| crystal | space group | system | theory | remark | net unpaired spin inside the atomic Voronoi polyhedron [electrons] | integrated d spin density inside the atomic PAW sphere [electrons] |
|---|---|---|---|---|---|---|
| o-hafnium oxide | Pca2_1 | F_O–F_O, charge +1, spin 1/2, on the O site with 3 Hf at a mean 2.10 Å and the O site with 3 Hf at a mean 2.10 Å, about C1 symmetry, nucleus: Hf with 7 O at 2.04 to 2.27 Å, 5.8 Å from the atom with the most spin | HSE06 hybrid DFT | this charge is never the stable one; the electron may be partly the host's own | 0.004 | 0.003 |